According to hybrid DFT (HSE06), a germanium–lithium defect pair (Ge_Al–Li_Al) in AlN (aluminum nitride) (charge +1, spin 1, about C1 symmetry, nucleus: Al with 4 N at 1.87 to 1.89 Å, 1.89 Å from the atom with the most spin, mean of 2 alike) (remark: the ground state is unsure; the isotropic part lacks core polarization) has a smallest-magnitude principal value of the ²⁷Al hyperfine tensor of -12.1 MHz, an intermediate-magnitude principal component of A(²⁷Al) of -13.8 MHz and a principal ²⁷Al hyperfine coupling of largest magnitude of -14.2 MHz.